An O atom (bonded to 3 In and 1 Zn at 1.98 to 2.27 Å) in amorphous InGaZnO4 of low density (5.53 g/cm³) (defect-free, quenched sample 5) was studied in r2SCAN with semicore states (remark: such values missed their lab check; a learned potential made the glass; the sign means little, as η is near 1), where its NQCC C_Q for ¹⁷O equals 2.06 MHz.